Crystal; Symmetry; Method; Volume [Å³/atom]
rhombohedral Zn3CdO4; R3m, No. 160; DFT (PBE); 13.5